Computed values

gaseous HfCpCl, name: chloro(cyclopentadienyl)hafnium by ωB97M-V//ωB97X-D3(BJ) => weight of Hf-centered 5d orbitals in the relaxed anion's excess-electron orbital 75 %, weight of C-centered 2p orbitals in the relaxed anion's excess-electron orbital 12 %, weight of Hf-centered 6s orbitals in the relaxed anion's excess-electron orbital 8 %, excess-electron orbital weight outside the occupied free-atom shells (relaxed anion) 5 %, root-mean-square orbital radius r_rms of the excess electron (relaxed anion) 1.8 Å
complexation reaction [Zr(H3SiO4)(OH)3(H2O)2] + H4SiO4 → [Zr(H3SiO4)2(OH)2(H2O)3] in water, ligand, in any protonation state: silicate by PBE0-D3(BJ)/SMD//B3LYP-D4 with no outer waters (remark: not checked against measurements, and ωB97M-V/SMD's mean absolute error on binding constants is 8.1 log units) => logarithm of the equilibrium constant (log_10 K) at 25 °C -0.8
bare W(110), ordered monolayer of the carboxylic acid C3H6O2 (R-COOH → RCOO* + ½ H2, R = ethyl) by BEEF-vdW on rev-vdW-DF2 geometries (remark: not checked against measurements; a small difference, which magnifies errors; at one density or more, a carboxylate has bent over, and binds through its carbon too) => differential reaction energy per molecule from 3.54 to 4.04 molecules/nm² (negative = favorable) -3.9 eV
β-silicon nitride, Re(Si) defect, μ_tot(q = -1) = 0 μB, μ_tot(q = -2) = 1 μB, q = -2 in a metastable atomic configuration by HSE06 + one-dimensional multiphonon theory (remark: one charge is never the lowest (negative U); the carrier changes its orbital on the way; from an extrapolated curve; such values missed their lab check badly, and real capture can be far faster) => electron capture cross section by direct multiphonon emission at room temperature for the defect in charge state -1 2.3e-17 cm², electron capture cross section by direct multiphonon emission at 150 K for the defect in charge state -1 3.9e-18 cm², electron capture cross section by direct multiphonon emission at 450 K for the defect in charge state -1 4.8e-17 cm², nonradiative electron capture coefficient at room temperature, direct multiphonon emission, for a center initially in charge state -1 3.2e-10 cm³/s, activation energy of the electron capture cross-section near 300 K, charge state -1 0.05 eV
gas-phase dissociative electron attachment e⁻ + Ir(MeCp) → Ir + MeCp⁻ by PBE0-D3(BJ)//ωB97X-D3(BJ) (remark: not checked against measurements; includes a large, rough spin-orbit shift) => reaction threshold energy from thermochemistry at 0 K 1.30 eV
hydroxylated anatase TiO2(001) surface bearing 4.7 terminal OH/nm², after 0.8 OH/nm² were substituted by Br, surface area of 1.28 nm² per cell by r²SCAN+rVV10 (remark: a rebuilt layer, which a real surface needn't reach) => pre-modification mean Bader charge of surface Ti that becomes bonded to 1 added Br 2.31 e, mean net atomic charge (Bader) after modification, surface Ti with 1 added Br neighbours 2.24 e, pre-modification average Ti–O back-bond distance (bonds that remain unbroken) at surface Ti sites that bind 1 added Br 1.977 Å, dbb(Ti–O), mean over intact back bonds, after modification, surface Ti bonded to 1 added Br 1.954 Å
transition state of the gas-phase reaction CoCp(CO) + SiH3NHSiH3 → CoH(N(SiH3)2)Cp(CO), triplet path; second reactant: a molecular model of an imide bridge; surface modeled: silicon nitride by ωB97X-D3(BJ) => bond-breaking H···N distance 1.71 Å, MBO of the breaking H–N bond 0.15, Co···H separation in the nascent bond 1.47 Å, Mayer bond order of the forming Co-H bond 0.69, Co···N separation in the nascent bond 1.93 Å, Mayer bond order of the forming Co-N bond 0.71
pristine TiN(100), ordered monolayer of the phosphonic acid C8H19O3P (R-PO(OH)2 → RPO3H* + ½ H2, R = octyl) by rev-vdW-DF2 (remark: not checked against measurements; a small difference, which magnifies errors) => differential reaction energy per molecule from 3.20 to 3.74 molecules/nm² (negative = favorable) -4.0 eV, differential reaction energy per molecule from 3.74 to 4.48 molecules/nm² (negative = favorable) -3.7 eV
aqueous [VF3(H2O)3], octahedral, triplet by B3LYP-D4/C-PCM with no outer waters => length of the O–H bond to the most positive H atom 0.972 Å, ZPVE 207.8 kJ mol⁻¹, V coordination number 6
metal-insulator-metal stack of amorphous HfO2 and amorphous SiO2 with TiN(001) electrodes (oxygen excess of 1.7 nm⁻²), interstitial F (1.8 Å into the amorphous HfO2 from the electrode's outer plane; nearest its centre are F at 0.0 Å, Ti at 2.0 Å and Hf at 2.1 Å) in a stack by PBEsol on r²SCAN geometries (remark: atoms' shifts narrowly missed their lab check; one small model of the interface; includes a wider rearrangement of the stack) => defect-induced initial-state Ti 2p core-level shift for one atom 2.0 Å from the defect center 0.14 eV, defect-induced initial-state Hf 4f core-level shift for one atom 2.1 Å from the defect center 0.36 eV, defect-induced initial-state O 1s core-level shift for one atom 2.3 Å from the defect center -0.44 eV, defect-induced initial-state N 1s core-level shift for one atom 2.6 Å from the defect center -0.20 eV, defect-induced initial-state O 1s core-level shift for one atom 2.7 Å from the defect center -0.31 eV, defect-induced initial-state N 1s core-level shift for one atom 2.7 Å from the defect center -0.14 eV
the gas-phase dissociative electron attachment e⁻ + nPrCHO → CH2CH2CHO⁻ + CH3, parent molecule: butanal by PBE0-D3(BJ)//ωB97X-D3(BJ) (remark: not checked against measurements) => reaction threshold energy from thermochemistry at 0 K 3.06 eV
GeH4/CoSi2(111), clean surface, Si-Co-Si trilayer termination, molecular adsorbate, areal density 0.91 nm⁻² by r²SCAN+rVV10 (remark: not checked against measurements; at best metastable, as a reacted form is lower in r2SCAN+rVV10) => adsorption energy E_ads (negative = exothermic) -0.21 eV
Mo(CH₂CHCH₂)(CO)₂* → Mo(CO)₂* + CH₂CHCH₂* on Mo(110) by harmonic transition-state theory on r²SCAN+rVV10//rev-vdW-DF2 (remark: the same calculation in rev-vdW-DF2 missed its lab check on barriers; the barrier may be too low, as DFT didn't follow the whole path) => log10 k_fwd (s⁻¹) at 200 °C 5.8, log10 k_fwd (s⁻¹) at 300 °C 7.0, log10 k_fwd (s⁻¹) at 400 °C 7.9, common logarithm of the rate constant of the back reaction in s⁻¹ per site, at 300 °C and unit coverages 5.3
free-standing ZrO2 slab (parent phase: monoclinic P21/c, orientation: (110), cation layers: 8), biaxially strained by -3%, no adsorbates by r²SCAN+rVV10 (remark: not checked against measurements) => cation layer 1–2 spacing (surface layer = 1, avg. of both sides) 1.368 Å, cation layer 2–3 spacing (surface layer = 1, avg. of both sides) 2.256 Å, cation layer 3–4 spacing (surface layer = 1, avg. of both sides) 1.524 Å, cation layer 4–5 spacing (surface layer = 1, avg. of both sides) 2.161 Å
amorphous Ga-Zn-O with Ga:Zn = 1:1, O atom (bonded to 1 Ga and 3 Zn; to 4 Zn without the defect; 2.61 Å from the defect) at interstitial H (charge -1; as H on metal; nearest metals Zn at 1.7 Å, Zn at 1.9 Å, Zn at 2.3 Å, Zn at 2.8 Å and Zn at 3.0 Å) by LAK on r²SCAN geometries (remark: such values missed their lab check; a learned potential made the glass; usually not the lowest form at this charge; includes a lasting rearrangement of the glass) => ¹⁷O QCC (C_Q) 1.62 MHz
Si (Fd-3m) doped with 1.85 at.% substitutional Ga (9.2×10²⁰ cm⁻³), neutral dopants in a periodic supercell, undoped r2SCAN lattice parameters, without SOC by LAK on r²SCAN geometries (remark: not checked against measurements) => free-hole-to-acceptor ratio p/NA 1